Simulation summary

RhSi in No. 62, free-standing 0.94 nm diameter [100] nanowire, 28 atoms per repeat, as Rh14Si14 | r2SCAN (remark: partly reconstructed from the ideal cut) | average change in bond distances from the unrelaxed bulk cut to the optimized geometry: -1.2 % | maximum internuclear distance across the wire: 7.9 Å
TaAs in No. 109, free-standing 1.86 nm diameter [100] nanowire, 54 atoms per repeat, as Ta27As27 | r2SCAN (remark: partly reconstructed from the ideal cut; magnetic here, unlike the bulk, perhaps spuriously) | average change in bond distances from the unrelaxed bulk cut to the optimized geometry: 0.3 % | maximum internuclear distance across the wire: 17.7 Å
Ru2Si in Pnma, free-standing 0.87 nm diameter [100] nanowire, 24 atoms per repeat, as Ru16Si8 | r2SCAN (remark: partly reconstructed from the ideal cut) | average change in bond distances from the unrelaxed bulk cut to the optimized geometry: -1.0 % | maximum internuclear distance across the wire: 7.0 Å
OsSi in Pm-3m, free-standing 0.48 nm diameter [110] nanowire, 6 atoms per repeat, as Os3Si3 | r2SCAN (remark: partly reconstructed from the ideal cut) | average change in bond distances from the unrelaxed bulk cut to the optimized geometry: -4.4 % | maximum internuclear distance across the wire: 3.4 Å